{"compound": "TiAlN2", "space_group": "I41/amd", "system": "Ag on N's site, an ordered alloy", "method": "r²SCAN", "Bader charge of Ag [e]": -1.07, "magnetic moment of Ag [μB]": 0.0, "relaxation volume [Å³]": 17.4, "shortest Ag-Al distance [Å]": 2.26, "shortest Ag-Ti distance [Å]": 2.35, "shortest Ag-N distance [Å]": 2.71}
{"compound": "single interstitial Ag atom in a-Ta4N5", "system": "relaxed from the largest voids, site-averaged", "method": "r²SCAN", "remark": "a learned potential made the glass", "Bader charge of Ag (at rest) [e]": -0.17, "Bader volume of Ag (at rest) [Å³]": 18.5, "magnetic moment of Ag (at rest) [μB]": 0.0, "distance from Ag to its nearest atom (at rest) [Å]": 2.33}
{"compound": "Ti2AlC", "space_group": "P6_3/mmc", "system": "point defect Ag_{Ti}", "method": "r²SCAN", "Bader charge of Ag [e]": -0.63, "magnetic moment of Ag [μB]": 0.0, "relaxation volume [Å³]": 1.7, "shortest Ag-C distance [Å]": 2.42, "shortest Ag-Al distance [Å]": 2.70, "shortest Ag-Ti distance [Å]": 3.08}
{"compound": "Ag single atom on free-standing 1L 1H-MoS2 with an opposite-face S divacancy at minimum separation, at 4% biaxial tensile strain", "system": "at its adsorption site", "method": "r²SCAN+rVV10", "Bader charge of Ag [e]": 0.08, "Hirshfeld moment of Ag [μB]": 0.02, "net spin moment [μB]": 1, "shortest Ag-Mo distance [Å]": 2.79}
{"compound": "isolated Ag atom on defective free-standing ML 1H-WSe2 (one V_Se, upper Se sublayer)", "system": "adsorption site on approach from below", "method": "r²SCAN+rVV10", "Bader charge of Ag [e]": 0.19, "Hirshfeld moment of Ag [μB]": 0.45, "net spin moment [μB]": 1, "shortest Ag-Se distance [Å]": 2.84}
{"compound": "tungsten carbide", "space_group": "P-6m2", "system": "point defect Ag_{C}", "method": "r²SCAN", "Bader charge of Ag [e]": -0.46, "magnetic moment of Ag [μB]": 0.0, "relaxation volume [Å³]": 15.2, "shortest Ag-W distance [Å]": 2.40, "shortest Ag-C distance [Å]": 2.84}
{"compound": "single interstitial Ag atom in a-Ta50N32O18", "system": "relaxed from the largest voids, site-averaged", "method": "r²SCAN", "remark": "a learned potential made the glass", "Bader charge of Ag (at rest) [e]": 0.33, "Bader volume of Ag (at rest) [Å³]": 16.9, "magnetic moment of Ag (at rest) [μB]": 0.0, "distance from Ag to its nearest atom (at rest) [Å]": 2.24}
{"compound": "single Ag adatom on free-standing pristine graphene", "system": "at its adsorption site", "method": "r²SCAN+rVV10", "Bader charge of Ag [e]": 0.01, "Hirshfeld moment of Ag [μB]": 0.86, "net spin moment [μB]": 1, "shortest Ag-C distance [Å]": 2.75}
{"compound": "Ag substituted at the Ti position in non-crystalline Ti47N33O20", "system": "averaged over sites", "method": "r²SCAN", "remark": "a learned potential made the glass", "Bader charge of Ag [e]": 0.30, "Bader volume of Ag [Å³]": 15.3, "magnetic moment of Ag [μB]": 0.0, "distance from Ag to its nearest atom [Å]": 2.17}
{"compound": "single silver adatom on suspended monolayer GaS without defects", "system": "at its adsorption site", "method": "r²SCAN+rVV10", "Bader charge of Ag [e]": 0.16, "Hirshfeld moment of Ag [μB]": 0.56, "net spin moment [μB]": 1, "shortest Ag-S distance [Å]": 2.82}
{"compound": "wurtzite ZnO", "space_group": "P63mc", "system": "Ag on Zn's site next to a vacancy of O, charge +1, atom: Ag with 3 O at 2.28 Å, part of the defect", "method": "r²SCAN", "Bader charge of Ag (ground state) [e]": 0.52}
{"compound": "iridium", "space_group": "Fm-3m", "system": "point defect Ag_{Ir}", "method": "r²SCAN", "Bader charge of Ag [e]": 0.20, "magnetic moment of Ag [μB]": 0.0, "relaxation volume [Å³]": 2.2, "shortest Ag-Ir distance [Å]": 2.75}
{"compound": "Ag on W's site in amorphous W2C", "system": "mean over sites", "method": "r²SCAN", "remark": "a learned potential made the glass", "Bader charge of Ag [e]": -0.12, "Bader volume of Ag [Å³]": 15.6, "magnetic moment of Ag [μB]": 0.0, "distance from Ag to its nearest atom [Å]": 2.34}
{"compound": "one Ag atom on substrate-free monolayer 1H-WS2 with one vacant W site", "system": "at its adsorption site", "method": "r²SCAN+rVV10", "Bader charge of Ag [e]": 0.44, "Hirshfeld moment of Ag [μB]": 0.06, "net spin moment [μB]": 1, "shortest Ag-S distance [Å]": 2.46, "shortest Ag-W distance [Å]": 3.09}
{"compound": "tantalum disilicide", "space_group": "P6_222", "system": "Ag_{i} migration", "method": "r²SCAN", "Bader charge of Ag (in the lowest state) [e]": -1.71, "magnetic moment of Ag (in the lowest state) [μB]": 0.0, "relaxation volume (in the lowest state) [Å³]": 25.9, "shortest Ag-Si distance (in the lowest state) [Å]": 2.25, "shortest Ag-Ta distance (in the lowest state) [Å]": 2.73}
{"compound": "Ag on Ta's site in amorphous Ru37Ta37N26", "system": "mean over sites", "method": "r²SCAN", "remark": "a learned potential made the glass", "Bader charge of Ag [e]": 0.01, "Bader volume of Ag [Å³]": 16.9, "magnetic moment of Ag [μB]": 0.0, "distance from Ag to its nearest atom [Å]": 2.29}